Compound, Space group, Method, Density [g/cm³], Energy above competing phases [meV/atom], Cohesive energy [eV/atom], States at Fermi level [per eV per atom]
CaRhSi₃, I4mm, r²SCAN, 4.41, 12, 4.95, 0.37